First-principles data

Compound	Symmetry	Theory	Hole density-of-states effective mass (HSE06) [mₑ]	Valence-band Nv*K* at the HSE06 level	Smallest eigenvalue of the HSE06 hole effective mass tensor [mₑ]	Largest principal hole effective mass (HSE06) [mₑ]	Minimum vertical separation between the two highest valence bands near the VBM (HSE06) [eV]	Assured valence-band Fermi surface complexity factor Nv*K* from HSE06
CaAs₂P	P1̄, No. 2	hybrid DFT (HSE06)	0.53	2.0	0.15	2.58	1.35	2.0